First-principles data

Compound, Space group, System, Functional, d(N–Ge) at the defect [Å]
monoclinic ZrO2, P2_1/c, "Zr-site Ge adjacent to O-site N, net charge -1, oxygen site of coordination number 4, defect symmetry C1", PBEsol at r2SCAN's lattice, 1.875